Computed values

When trimethylindium adsorbed on a full inhibitor layer of aniline (bound by aniline + OH* → C6H6N* + H2O; 4.2 per nm²) on amorphous HfO₂ with 6.7×10¹⁴ OH/cm² (cell footprint 1.19 nm²) is calculated with transition-state theory on r2SCAN+rVV10 (remark: not checked against measurements; one patch of a glass that a learned potential made; with estimated vibrations), the Arrhenius desorption activation energy of the intact molecule at 250 °C is 0.55 eV, the base-10 logarithm of the Arrhenius A factor for non-dissociative desorption in s⁻¹ at 250 °C is 16.3, the log10 of the molecular desorption rate constant in s⁻¹ at 150 °C is 9.7, the log10 of the molecular desorption rate constant in s⁻¹ at 250 °C is 11.0 and the log10 of the molecular desorption rate constant in s⁻¹ at 350 °C is 11.8. When the reaction Si-H* + Ru(tmm)(CO)3 → Si-Ru(CO)3(tmm·H)* (Ru(tmm)(CO)3 = tricarbonyl(trimethylenemethane)ruthenium) on NH₂/H-terminated Si(100)-(2×1) (one of each per dimer, all NH₂ on the same side of the dimer row) (10 Pa gas pressure, 1.18 nm² cell) is calculated with transition-state theory on HSE06-D3(BJ)//r2SCAN+rVV10 (remark: r2SCAN+rVV10 missed its lab check on sticking probabilities; from a constrained structure, not a true saddle; the product can fall back, so it assumes a further step that takes 1 s; with estimated vibrations), the log10(r_net / s⁻¹) per site at 150 °C, competing reactions neglected is -15.4, the log10(r_net / s⁻¹) per site at 250 °C, competing reactions neglected is -12.7, the log10(r_net / s⁻¹) per site at 350 °C, competing reactions neglected is -10.8 and the log10(r_net / s⁻¹) per site at 450 °C, competing reactions neglected is -9.9. We ran r2SCAN+rVV10 on the reaction Si-H* + HfCp(NMe2)3 → Si-Hf(C5H5)(NMe2)2* + HNMe2 (HfCp(NMe2)3 = (cyclopentadienyl)tris(dimethylamido)hafnium) on (0001) surface of β-Si₃N₄ bearing 6.0 Si-H bonds and 6.0 NH groups per square nanometer (cell footprint 1.50 nm²) (remark: this method missed its lab check on barriers; a lower path may exist) and found that its activation barrier from the adsorbed state is 1.97 eV and its ΔE‡ relative to the separated reactants is 1.19 eV. When the reaction O-H* + HfCp2Me2 → O-Hf(C5H5)2Me* + CH4 (HfCp2Me2 = bis(cyclopentadienyl)dimethylhafnium) on native cobalt oxide, modelled as wurtzite CoO(0001) with 5.7 bridging OH/nm² (10 Pa gas pressure, 1.40 nm² cell) is calculated with transition-state theory on r2SCAN+rVV10 (remark: this method missed its lab check on sticking probabilities; an approximate top, which may be no true saddle; the saddle covers only part of the step), the k_B T² d ln k/dT for the reaction from the adsorbed state at 250 °C is 0.48 eV, the log10(A / s⁻¹) for the reaction from the adsorbed state at 250 °C is 11.4, the log10 of the rate constant from the adsorbed state in s⁻¹ at 250 °C is 6.8, the common logarithm of the rate coefficient for the reverse process (per second) at 250 °C is -6.0 and the base-10 logarithm of the reactive sticking coefficient, 250 °C is -3.6. We ran r2SCAN+rVV10 on the reaction [C8H17S]* + HfCl4 → Cl* + [C8H17S]HfCl3* at a full inhibitor layer of 1-octanethiol (bound by OctSH → C8H17S* + ½ H2; 6.1 per nm²), less one molecule per cell, on clean tungsten (110) surface (cell footprint 1.48 nm²) (remark: not checked against measurements; the top may be a constrained point on the way into the layer) and found that its ΔE‡ relative to the separated reactants is 1.11 eV. When the reaction [C4H9S]* + CoCp2 → C5H5* + [C4H9S]Co(C5H5) (CoCp2 = bis(cyclopentadienyl)cobalt) at a full inhibitor layer of butanethiol (bound by BuSH → C4H9S* + ½ H2; 5.7 per nm²) on clean ruthenium (0001) surface (cell footprint 1.57 nm²) is calculated with optB88-vdW//r2SCAN+rVV10 (remark: not checked against measurements; from a constrained structure, not a true saddle), the ΔE‡ relative to the separated reactants is 5.47 eV and the activation barrier from the adsorbed state is 6.22 eV. When tricarbonyl(trimethylenemethane)ruthenium adsorbed on a full inhibitor layer of acetone (bound by acetone → C3H5O* + ½ H2; 3.4 per nm²), less one molecule per cell, on bare (100) face of TiN (cell footprint 1.78 nm²) is calculated with transition-state theory on r2SCAN+rVV10 (remark: not checked against measurements; with estimated vibrations), the Arrhenius desorption activation energy of the intact molecule at 250 °C is 0.91 eV, the base-10 logarithm of the Arrhenius A factor for non-dissociative desorption in s⁻¹ at 250 °C is 19.7, the log10 of the molecular desorption rate constant in s⁻¹ at 150 °C is 8.8, the log10 of the molecular desorption rate constant in s⁻¹ at 250 °C is 10.9 and the log10 of the molecular desorption rate constant in s⁻¹ at 350 °C is 12.3. We ran transition-state theory on optB88-vdW//r2SCAN+rVV10 on tricarbonyl(trimethylenemethane)ruthenium adsorbed on a full inhibitor layer of butanethiol (bound by BuSH + OH* → C4H9S* + H2O; 5.8 per nm²) on hydroxylated (0001) surface of hexagonal La₂O₃ with 10.0 OH groups per nm² (10 Pa gas pressure, 1.20 nm² cell) (remark: not checked against measurements; the slab has a lower form; the surface has many forms, and lower ones may exist; with estimated vibrations) and found that its log10 of the equilibrium site occupancy (fraction of sites) by the intact molecule at 250 °C, neglecting reactions is -9.9.